DFT results

La2HfSe5 in Pnma / DFT-HSE06 / net spin moment 0.00 μB per atom
ZnInAsTe in R3m, rhombohedral / DFT-r2SCAN / net spin moment 0.00 μB per atom
Ga17SbO18(AsO4)6 in P1, triclinic / r2SCANh / net spin moment 0.00 μB per atom
potassium graphite (KC8) / DFT-r2SCAN / net spin moment 0.00 μB per atom
Fe2Al3Si in Fd-3m, cubic / DFT-r2SCAN / net spin moment 0.00 μB per atom
Sr15PbCo8Nb8O48 in F-43m, cubic / r2SCAN+U / net spin moment 0.00 μB per atom
WRh2Zn in I4/mmm / DFT-r2SCAN / net spin moment 0.00 μB per atom
CoPd3Si8 in Pm-3m, cubic / DFT-PBEsol / net spin moment 0.00 μB per atom
SrPtGa in Pnma / DFT-r2SCAN / net spin moment 0.00 μB per atom
Cu7Au6 in R-3m, rhombohedral / DFT-r2SCAN / net spin moment 0.00 μB per atom
Mg3RuO6 in R3 / DFT-r2SCAN / net spin moment 0.20 μB per atom
ordered TaW2.5Mo2.5 in C2/m, monoclinic / DFT-r2SCAN / net spin moment 0.00 μB per atom
Ba2In2Sb3 in C2/m, monoclinic / r2SCAN+rVV10 / net spin moment 0.00 μB per atom
Cu3NbSe2S2 in Cmm2, orthorhombic / DFT-r2SCAN / net spin moment 0.00 μB per atom
MnFe3O5 in Cmcm / r2SCAN+U (remark: the magnetic order is undecided) / net spin moment 0.00 μB per atom
Ba3AlO5 in I4/mcm / r2SCAN+rVV10 / net spin moment 0.11 μB per atom